At the DFT-PBEsol level, the (110) surface of HfZnAl in Imma shows a WF of 4.0 eV.